1. barium yttrium oxide (Ba₂Y₂O₅) [#12], (100) surface plane: r2SCAN surface formation energy 0.57 J m⁻²
2. (001)-oriented intermetallic MoRe₂Os surface [#25]: r2SCAN surface formation energy 2.95 J m⁻²
3. Na2ZnSn4Ge [I-42d], (112) surface: r2SCAN (remark: may be polar) surface formation energy 0.57 J m⁻²
4. (11-1)-oriented Co1 Ge1 Te1 surface [#14], ISPIN = 1: r2SCAN+rVV10 surface formation energy 1.34 J m⁻²
5. (111)-oriented thortveitite-type scandium pyrogermanate surface: r2SCAN+rVV10 surface formation energy 1.28 J m⁻²
6. BaCaTl6 [P4/mmm], (001) surface: r2SCAN surface formation energy 0.44 J m⁻²
7. (101)-oriented O13 Pb4 Sb1 Sn2 Ta1 surface [#4]: r2SCAN surface formation energy 0.93 J m⁻²
8. rubidium molybdenum nitride (Rb₃MoN₃) [#12], (110) surface plane: r2SCAN surface formation energy 0.37 J m⁻²
9. (001)-oriented ordered CdGeAs₁.₅P₀.₅ surface [#5]: r2SCAN+rVV10 surface formation energy 0.80 J m⁻²
10. (0001)-oriented ordered In₀.₅Ga₀.₅S surface [#160]: r2SCAN surface formation energy 0.03 J m⁻²
11. (212)-oriented intermetallic RhGa₃ surface [#136]: r2SCAN surface formation energy 1.01 J m⁻²
12. (010)-oriented Ca1 Dy1 Lu1 N6 Ta2 W1 surface [#20]: r2SCAN surface formation energy 2.12 J m⁻²
13. (201)-oriented Bi2 Na1 O6 Sb1 surface [#205]: r2SCAN+U surface formation energy 1.03 J m⁻²
14. lithium copper tantalum telluride (LiCu₅Ta₂Te₈) [#115], (001) surface plane: r2SCAN surface formation energy 0.05 J m⁻²
15. ZnCl2 [Ibam], (100) surface: r2SCAN+rVV10 surface formation energy 0.12 J m⁻²
16. (101)-oriented ordered Na₂AlTa₀.₅Nb₀.₅O₅ surface [#6]: r2SCAN surface formation energy 1.17 J m⁻²